First-principles data

compound & symmetry & system & method & remark & result \\
\hline
MoN2 & P-6m2, hexagonal & hole-type charge carriers & HSE06 + spin-orbit coupling & - & S (900 K, doping 1e+18 cm⁻³) 539 μV/K; S (900 K, doping 1e+19 cm⁻³) 346 μV/K; S (900 K, doping 1e+20 cm⁻³) 176 μV/K \\
ScSrTe4Y & P2/m, monoclinic & conduction electrons & r²SCAN + spin-orbit coupling & The undoped crystal's own electrons and holes change the coefficient by 10 μV/K or more up to 10¹⁸ per cm³ at 600 K and up to 10¹⁹ at 900 K, and the second set's often at heavier doping and lower temperature too. Those values hang on the gap, and on giving electrons and holes the same relaxation time. r2SCAN usually makes a gap too narrow. HSE06 gives these bands a gap of 0.73 eV & S (900 K, doping 1e+18 cm⁻³) -22 μV/K; S (900 K, doping 1e+19 cm⁻³) -241 μV/K; S (900 K, doping 1e+20 cm⁻³) -249 μV/K; S (900 K, doping 1e+21 cm⁻³) -102 μV/K \\
AsCa3Cl3 & Pm-3m, cubic & hole-type charge carriers & r²SCAN + spin-orbit coupling & - & S (900 K, doping 1e+18 cm⁻³) 637 μV/K; S (900 K, doping 1e+19 cm⁻³) 440 μV/K; S (900 K, doping 1e+20 cm⁻³) 252 μV/K; S (900 K, doping 1e+21 cm⁻³) 116 μV/K \\
NdZnSbO & P4/nmm & holes & HSE06 hybrid DFT & - & S (900 K, doping 1e+18 cm⁻³) 412 μV/K; S (900 K, doping 1e+19 cm⁻³) 501 μV/K; S (900 K, doping 1e+20 cm⁻³) 309 μV/K; S (900 K, doping 1e+21 cm⁻³) 115 μV/K \\
ordered ZnSn0.5Ge0.5As2 & I-4, tetragonal & hole-type charge carriers & HSE06 + spin-orbit coupling & - & S (900 K, doping 1e+18 cm⁻³) 581 μV/K; S (900 K, doping 1e+19 cm⁻³) 421 μV/K; S (900 K, doping 1e+20 cm⁻³) 237 μV/K; S (900 K, doping 1e+21 cm⁻³) 101 μV/K \\
P2Se6Zn2 & R-3, rhombohedral & hole-type charge carriers & r²SCAN + spin-orbit coupling & - & S (900 K, doping 1e+18 cm⁻³) 706 μV/K; S (900 K, doping 1e+19 cm⁻³) 508 μV/K; S (900 K, doping 1e+20 cm⁻³) 310 μV/K; S (900 K, doping 1e+21 cm⁻³) 124 μV/K \\
Al4BaO7 & C2/c, monoclinic & hole-type charge carriers & r²SCAN + spin-orbit coupling & - & S (900 K, doping 1e+18 cm⁻³) 728 μV/K; S (900 K, doping 1e+19 cm⁻³) 530 μV/K; S (900 K, doping 1e+20 cm⁻³) 330 μV/K; S (900 K, doping 1e+21 cm⁻³) 119 μV/K \\
In2Pt3 & P63/mmc, hexagonal & conduction electrons & r²SCAN + spin-orbit coupling & The undoped crystal's own electrons and holes change the coefficient by 10 μV/K or more up to 10²¹ per cm³ at 300 K, up to 10²¹ at 600 K and up to 10²¹ at 900 K, and the second set's often at heavier doping and lower temperature too. Those values, of which some even have their sign reversed, hang on the overlap, and on giving electrons and holes the same relaxation time & S (900 K, doping 1e+18 cm⁻³) -8 μV/K; S (900 K, doping 1e+19 cm⁻³) -8 μV/K; S (900 K, doping 1e+20 cm⁻³) -10 μV/K; S (900 K, doping 1e+21 cm⁻³) -30 μV/K \\
alpha-GeO8P2Sr & - & conduction electrons & r²SCAN + spin-orbit coupling & - & S (900 K, doping 1e+18 cm⁻³) -616 μV/K; S (900 K, doping 1e+19 cm⁻³) -419 μV/K; S (900 K, doping 1e+20 cm⁻³) -235 μV/K; S (900 K, doping 1e+21 cm⁻³) -114 μV/K \\
wurtzite ZnTe & P63mc & holes & HSE06 + spin-orbit coupling & - & S (900 K, doping 1e+18 cm⁻³) 598 μV/K; S (900 K, doping 1e+19 cm⁻³) 402 μV/K; S (900 K, doping 1e+20 cm⁻³) 217 μV/K; S (900 K, doping 1e+21 cm⁻³) 74 μV/K \\
Ga2S3 & I41md, tetragonal & conduction electrons & HSE06 + spin-orbit coupling & - & S (900 K, doping 1e+18 cm⁻³) -668 μV/K; S (900 K, doping 1e+19 cm⁻³) -471 μV/K; S (900 K, doping 1e+20 cm⁻³) -281 μV/K; S (900 K, doping 1e+21 cm⁻³) -118 μV/K \\
F2MoO2 & Cmcm, orthorhombic & conduction electrons & r²SCAN + spin-orbit coupling & - & S (900 K, doping 1e+18 cm⁻³) -775 μV/K; S (900 K, doping 1e+19 cm⁻³) -577 μV/K; S (900 K, doping 1e+20 cm⁻³) -380 μV/K; S (900 K, doping 1e+21 cm⁻³) -202 μV/K \\
BaC2MgO6 & R-3c, rhombohedral & hole-type charge carriers & r²SCAN + spin-orbit coupling & - & S (900 K, doping 1e+18 cm⁻³) 774 μV/K; S (900 K, doping 1e+19 cm⁻³) 576 μV/K; S (900 K, doping 1e+20 cm⁻³) 378 μV/K; S (900 K, doping 1e+21 cm⁻³) 190 μV/K \\
ordered Cd0.8Zn0.2O & I4, tetragonal & conduction electrons & r²SCAN + spin-orbit coupling & The undoped crystal's own electrons and holes change the coefficient by 10 μV/K or more up to 10¹⁸ per cm³ at 300 K, up to 10¹⁹ at 600 K and up to 10¹⁹ at 900 K, and the second set's often at heavier doping and lower temperature too. Those values hang on the gap, and on giving electrons and holes the same relaxation time. r2SCAN usually makes a gap too narrow. HSE06 gives these bands a gap of 1.05 eV & S (900 K, doping 1e+18 cm⁻³) -66 μV/K; S (900 K, doping 1e+19 cm⁻³) -81 μV/K; S (900 K, doping 1e+20 cm⁻³) -72 μV/K \\
NiAs-type MgSe & P63/mmc & holes & r²SCAN + spin-orbit coupling & - & S (900 K, doping 1e+18 cm⁻³) 723 μV/K; S (900 K, doping 1e+19 cm⁻³) 525 μV/K; S (900 K, doping 1e+20 cm⁻³) 331 μV/K; S (900 K, doping 1e+21 cm⁻³) 157 μV/K \\
alpha-Ta2C & P-3m1 & electrons & HSE06 + spin-orbit coupling & - & S (900 K, doping 1e+18 cm⁻³) -78 μV/K; S (900 K, doping 1e+19 cm⁻³) -78 μV/K; S (900 K, doping 1e+20 cm⁻³) -77 μV/K; S (900 K, doping 1e+21 cm⁻³) -72 μV/K \\
Na2O10Te2U & C2/m, monoclinic & conduction electrons & r²SCAN + spin-orbit coupling & The electrons are so heavy that they may hop rather than move in bands, which the calculation assumes & S (900 K, doping 1e+18 cm⁻³) -798 μV/K; S (900 K, doping 1e+19 cm⁻³) -600 μV/K; S (900 K, doping 1e+20 cm⁻³) -401 μV/K; S (900 K, doping 1e+21 cm⁻³) -197 μV/K \\
PrRh3C & Pm-3m & holes & HSE06 hybrid DFT & - & S (900 K, doping 1e+18 cm⁻³) -7 μV/K; S (900 K, doping 1e+19 cm⁻³) -7 μV/K; S (900 K, doping 1e+20 cm⁻³) -6 μV/K; S (900 K, doping 1e+21 cm⁻³) 10 μV/K \\
ordered CuGaTe0.5Se1.5 & C2, monoclinic & hole-type charge carriers & r²SCAN + spin-orbit coupling & The undoped crystal's own electrons and holes change the coefficient by 10 μV/K or more up to 10¹⁸ per cm³ at 600 K and up to 10¹⁹ at 900 K, and the second set's often at heavier doping and lower temperature too. Those values, of which some even have their sign reversed, hang on the gap, and on giving electrons and holes the same relaxation time. r2SCAN usually makes a gap too narrow. HSE06 gives these bands a gap of 1.22 eV & S (900 K, doping 1e+18 cm⁻³) -84 μV/K; S (900 K, doping 1e+19 cm⁻³) 438 μV/K; S (900 K, doping 1e+20 cm⁻³) 304 μV/K; S (900 K, doping 1e+21 cm⁻³) 148 μV/K \\
half-Heusler NiSbY & - & hole-type charge carriers & HSE06 + spin-orbit coupling & - & S (900 K, doping 1e+18 cm⁻³) 29 μV/K; S (900 K, doping 1e+19 cm⁻³) 137 μV/K; S (900 K, doping 1e+20 cm⁻³) 188 μV/K; S (900 K, doping 1e+21 cm⁻³) 74 μV/K \\
FO3PSn & P21/c, monoclinic & conduction electrons & r²SCAN + spin-orbit coupling & - & S (900 K, doping 1e+18 cm⁻³) -588 μV/K; S (900 K, doping 1e+19 cm⁻³) -391 μV/K; S (900 K, doping 1e+20 cm⁻³) -202 μV/K; S (900 K, doping 1e+21 cm⁻³) -62 μV/K \\
MgS4Ta2 & Imm2, orthorhombic & conduction electrons & HSE06 + spin-orbit coupling & - & S (900 K, doping 1e+18 cm⁻³) -98 μV/K; S (900 K, doping 1e+19 cm⁻³) -336 μV/K; S (900 K, doping 1e+20 cm⁻³) -294 μV/K; S (900 K, doping 1e+21 cm⁻³) -122 μV/K \\
ScNbO4 & Pnc2 & holes & HSE06 + spin-orbit coupling & The holes are so heavy that they may hop rather than move in bands, which the calculation assumes & S (900 K, doping 1e+18 cm⁻³) 879 μV/K; S (900 K, doping 1e+19 cm⁻³) 680 μV/K; S (900 K, doping 1e+20 cm⁻³) 482 μV/K; S (900 K, doping 1e+21 cm⁻³) 284 μV/K \\
Au4P10Sn & R3m, rhombohedral & conduction electrons & r²SCAN + spin-orbit coupling & The undoped crystal's own electrons and holes change the coefficient by 10 μV/K or more up to 10²⁰ per cm³ at 300 K, up to 10²⁰ at 600 K and up to 10²⁰ at 900 K, and the second set's often at heavier doping and lower temperature too. Those values hang on the overlap, and on giving electrons and holes the same relaxation time. r2SCAN can close a real gap. HSE06 gives these bands no gap & S (900 K, doping 1e+18 cm⁻³) -18 μV/K; S (900 K, doping 1e+19 cm⁻³) -20 μV/K; S (900 K, doping 1e+20 cm⁻³) -40 μV/K; S (900 K, doping 1e+21 cm⁻³) -59 μV/K \\